DFT results

## reaction Rh(C2H4)(Cp)* → Rh(Cp)* + C2H4* on Rh(100)
harmonic transition-state theory on RPBE//rev-vdW-DF2 results
remark: a bond is so stretched that an adsorbate may be little more than its pieces; a pose with a barely broken bond is lower; the barrier may be far too high, as the path may not begin at the reactant's lowest pose
decadic logarithm of the forward rate coefficient in s⁻¹ at 200 °C: 6.3
decadic logarithm of the forward rate coefficient in s⁻¹ at 300 °C: 7.4
decadic logarithm of the forward rate coefficient in s⁻¹ at 400 °C: 8.3